According to PBE, P substituting for Se (next to 2 Sn and 1 Zr) in ZrSnS2Se2 [Pm] (1 in 8) (remark: doubtful: it includes the strain energy of another functional's geometry) has a substitutional energy of 1.74 eV.
According to PET-OMat-S+D3(BJ) (machine-learned potential), a Ge_Ga center (next to 1 Ga and 3 Te) in Ga₂TeSe [P-6m2, #187] (1 in 16) has a substitutional energy of 0.81 eV.
According to PBE, a P_Si center (site 3 of 15) in GeSi₁₅ [Cm, #8] (1 in 45) (remark: doubtful: it includes the strain energy of another functional's geometry) has a substitutional energy of 0.26 eV.
At the PBEsol level, a Hf_Ti center (next to 3 S and 3 Se) in Ti₃SeS₂ [Cm, #8] (1 in 18) shows a substitutional energy of 0.21 eV.
According to PET-OMat-S (machine-learned potential), a Mg_Cd center (site 1 of 2) in Cd₂ZnS₃ [P3m1, #156] (1 in 8) has a substitutional energy of -1.59 eV.
According to PBE+D3(BJ), a Te_Se center (site 5 of 7) in Nb₂Mo₂SSe₇ [P3m1, #156] (1 in 21) has a substitutional energy of 0.59 eV.
According to PET-OMAD-S (machine-learned potential), a Sn_Sb center in zincblende indium antimonide (1 in 16) has a substitutional energy of 0.69 eV.
According to PBE, N substituting for O in IrO2 [P42/mnm] (1 in 16) has a substitutional energy of 1.75 eV.
According to PET-MAD-S 1.6 (machine-learned potential), Mo substituting for Ti in TiTaSi4 [C2] (1 in 5) has a substitutional energy of 1.23 eV.
According to PBEsol, a Si_Al center in CaF2-type platinum dialuminide (1 in 16) has a substitutional energy of 0.29 eV.
At the SCAN level, a P_Te center in Cd₂SeTe [P-4m2, #115] (under -2.4% of biaxial strain in the (001) plane, 1 in 8) (remark: doubtful: it includes the strain energy of another functional's geometry) shows a substitutional energy of 1.40 eV.
At the LDA level, an Al_Cd center in CdZnS₂ [P-4m2, #115] (1 in 8) shows a substitutional energy of -0.08 eV.
According to PBE, I substituting for Se in a sheet of GeSb2SeTe3 (1 in 4) (remark: doubtful: it includes the strain energy of another functional's geometry) has a substitutional energy of -0.10 eV.
According to PW91, a Cu_Mg center (site 3 of 3) in Mg₅ZnO₆ [Cmmm, #65] (1 in 20) (remark: doubtful: it includes the strain energy of another functional's geometry) has a substitutional energy of 5.11 eV.
According to PBEsol, a F_O center (next to 3 Si) in SnSi₃O₈ [Cmmm, #65] (1 in 32) has a substitutional energy of 2.05 eV.
According to PET-OMAD-S (machine-learned potential), Bi substituting for Sn in SnSiGe2 [P3m1] (1 in 9) has a substitutional energy of 0.77 eV.
At the MACE-MPA-0 (machine-learned potential) level, Ta substituting for Ti in 1T-TiSe2 [P-3m1] (under -3.6% of biaxial strain in the (0001) plane, 1 in 9) (remark: doubtful: it includes the strain energy of another functional's geometry) shows a substitutional energy of 0.66 eV.
At the r2SCAN level, a Mn_Mo center in bcc molybdenum (1 in 32) (remark: doubtful: it includes the strain energy of another functional's geometry) shows a substitutional energy of 0.29 eV.
According to SevenNet-0 (machine-learned potential), an In_Sn center in HfSnO₄ [Pmn2₁, #31] (1 in 4) has a substitutional energy of 1.56 eV.
At the PBEsol level, a Fe_Mn center in SrMnCoAs₂ [I-4m2, #119] (1 in 5) (remark: doubtful) shows a substitutional energy of -0.21 eV.
At the PBEsol level, an Ag_In center in bcc indium (1 in 32) (remark: doubtful) shows a substitutional energy of -0.01 eV.
According to LDA, a Si_Al center in Ti₄InAlC₂ [P-6m2, #187] (1 in 4) has a substitutional energy of -0.55 eV.
According to PBE+D3(BJ), Hg substituting for Al (next to 3 Al) in La2Al3In [Pmm2] (1 in 12) (remark: doubtful: it includes the strain energy of another functional's geometry) has a substitutional energy of -0.06 eV.
According to SevenNet-l3i5 (machine-learned potential), a Li_Ni center (next to 3 Au, 1 Cu, 6 Ni and 4 Sn) in Ni₄AuCuSn₂ [R-3m, #166] (1 in 16) has a substitutional energy of -0.62 eV.
At the PBE level, an In_Pb center (site 1 of 2) in Pb₃CdSe₄ [R-3m, #166] (1 in 12) (remark: doubtful: it includes the strain energy of another functional's geometry) shows a substitutional energy of 0.51 eV.
At the PBEsol level, a Ti_Ta center in Li₂TaSbO₆ [R3, #146] (1 in 4) shows a substitutional energy of 2.40 eV.
At the revPBE level, a Se_S center (site 3 of 3) in Mo₄S₃Te₅ [Cm, #8] (1 in 6) (remark: doubtful: it includes the strain energy of another functional's geometry) shows a substitutional energy of 0.21 eV.
At the PBE+D3(BJ) level, a Se_As center (next to 3 Al and 1 Ga) in Ga₂AlAs₃ [P3m1, #156] (1 in 12) (remark: doubtful: it includes the strain energy of another functional's geometry) shows a substitutional energy of 0.27 eV.
According to PBE, a Pb_In center (site 5 of 5) in In₅AlP₄As₂ [Cm, #8] (1 in 15) (remark: doubtful) has a substitutional energy of 1.21 eV.
At the PET-MAD-S 1.6 (machine-learned potential) level, Br substituting for Se (site 1 of 2) in Cd3S2Se [P3m1] (1 in 6) shows a substitutional energy of 0.00 eV.
According to PET-OMat-S (machine-learned potential), a Fe_Pt center in Cs₂PtH₆ [Fm-3m, #225] (1 in 4) has a substitutional energy of 3.04 eV.
At the LDA level, a Ga_Ge center in Zn₂SnGeN₄ [Pc, #7] (1 in 4) (remark: doubtful: it includes the strain energy of another functional's geometry) shows a substitutional energy of 1.08 eV.